Simulation summary

We ran RPBE on r2SCAN geometries on the point defect La_{Ta} in TaN in P-62m, No. 189 (lowest of the nonequivalent sites, elemental-reference or zero-vacancy-energy bounds for the rich limits, equilibrium with other compounds disregarded) (remark: not checked against measurements; may not be converged with the cell's size) and found that its solution energy of La under Ta-rich conditions, relative to bulk La is 1.77 eV and its solution energy of La under N-rich conditions, relative to bulk La is -0.20 eV.
When Ni_i in amorphous WO3 (q = +2, EF = Eg/2 above the VBM, average of the lowest-energy sites of all cells) is calculated with r2SCAN meta-GGA (remark: not checked against measurements; a learned potential made the glass; the glass settled further in some cells), the insertion energy relative to bulk Ni is -2.68 eV and the E_sol (ref. free Ni atom) is -7.27 eV.
We ran PBEsol on r2SCAN geometries on the point defect Mn_{i} in MoC in P-6m2, No. 187 (remark: not checked against measurements) and found that its heat of solution of Mn from bulk manganese is 5.81 eV.
We ran PBEsol on r2SCAN geometries on vanadium interstitial in amorphous Ti35Al15N50 (starting positions at the largest voids, after relaxation, mean over sites) (remark: not checked against measurements; a learned potential made the glass) and found that its insertion energy relative to bulk V is -0.08 eV.
When an extra Cr atom in hydrogenated amorphous silicon carbonitride (SiCN:H) with 39% H (charge +3, Fermi level at mid-gap, mean over cells' lowest sites) is calculated with PBEsol on r2SCAN geometries (remark: not checked against measurements; the glass is a bond-switching model; the glass settled further in some cells), the insertion energy relative to bulk Cr is 6.26 eV and the E_sol (ref. free Cr atom) is 1.52 eV.
When the point defect W_{Al} in AuAl2 in Fm-3m, No. 225 is calculated with r2SCAN meta-GGA (remark: not checked against measurements), the dissolution energy of W with elemental bulk W and Al as reference states is 3.30 eV.
When the point defect Fe_{Si} in Ti3SiC2 in P63/mmc, No. 194 is calculated with RPBE on r2SCAN geometries (remark: not checked against measurements), the dissolution energy of Fe with elemental bulk Fe and Si as reference states is 1.39 eV.
When interstitial Br in Ni3Si in Pm-3m (most stable site, Br takes a site of Si and pushes that atom out, Br next to 10 Ni, one Si atom moved from its own site to a site of Ni, host Ni displaced off the lattice sites, Br taken from Br2 gas) is calculated with r2SCAN meta-GGA (remark: not checked against measurements; the small cell strains the interstitial, raising its energy), the dissolution energy neglecting zero-point vibrations is 7.76 eV and the ZPE-corrected solution energy is 7.78 eV.
When the point defect K_{Ta} in TaSi2 in P6222, No. 180 (chemical-potential range limited by precipitation of the pure elements or by vacancies forming spontaneously, without other compounds as competing phases) is calculated with optB86b-vdW on r2SCAN geometries (remark: not checked against measurements), the solution energy of K under Ta-rich conditions, relative to bulk K is 6.26 eV and the solution energy of K under Si-rich conditions, relative to bulk K is 4.90 eV.
When the point defect Pd_{Ni} in NiSi2 in Fm-3m, No. 225 is calculated with PBEsol on r2SCAN geometries (remark: not checked against measurements), the dissolution energy of Pd with elemental bulk Pd and Ni as reference states is 0.72 eV.
When the point defect Sc_{Nb} in NbC in Fm-3m, No. 225 is calculated with PBEsol on r2SCAN geometries (remark: not checked against measurements; the ideal crystal is unstable in this method), the dissolution energy of Sc with elemental bulk Sc and Nb as reference states is -0.69 eV.
When an extra Pt atom in hydrogenated amorphous silicon carbonitride (SiCN:H) with 39% H (charge +3, Fermi level at mid-gap, mean over cells' lowest sites) is calculated with r2SCAN meta-GGA (remark: not checked against measurements; the glass is a bond-switching model; charge or spin leaves the guest in some cells; the glass settled further in some cells), the insertion energy relative to bulk Pt is 7.01 eV and the E_sol (ref. free Pt atom) is 1.34 eV.
We ran RPBE on r2SCAN geometries on the point defect K_{V} in VN in P-6m2, No. 187 (chemical-potential range limited by precipitation of the pure elements or by vacancies forming spontaneously, without other compounds as competing phases) (remark: not checked against measurements; a structure wasn't relaxed in its final electronic state) and found that its solution energy of K under V-rich conditions, relative to bulk K is 9.66 eV and its solution energy of K under N-rich conditions, relative to bulk K is 7.72 eV.
When the point defect Mg_{Ti} in Ti2CN in I41/amd, No. 141 (alloy with ordered site occupancies) is calculated with PBEsol on r2SCAN geometries (remark: not checked against measurements), the dissolution energy of Mg with elemental bulk Mg and Ti as reference states is 2.84 eV.
We ran optB86b-vdW on r2SCAN geometries on the point defect Cr_{Ti} in TiC in Fm-3m, No. 225 (remark: not checked against measurements) and found that its dissolution energy of Cr with elemental bulk Cr and Ti as reference states is 2.15 eV.
When an excess Mo atom in borophosphosilicate glass with B/Si = 3/14 and P/Si = 2/14 (q = 0, ensemble mean over amorphous models, lowest-energy site in each) is calculated with PBEsol on r2SCAN geometries (remark: not checked against measurements; the glass is a bond-switching model), the insertion energy relative to bulk Mo is 2.98 eV and the E_sol (ref. free Mo atom) is -4.14 eV.